compound	symmetry	theory	m*_DOS,e [mₑ]	effective electron mass m_n* in the direction of lowest mass [mₑ]	electron effective mass in the heaviest direction [mₑ]	vertical energy gap from the conduction band edge to the next band up [eV]	density of states effective mass of holes m_dh [mₑ]	lowest hole effective mass in any crystal direction [mₑ]	expt.
chalcopyrite zinc silicon diphosphide	I-42d	r²SCAN	0.51	0.29	0.76	0.61	0.52	0.42	electron mass 0.11 m_e, hole mass 0.4 m_e (300 K, Hall effect)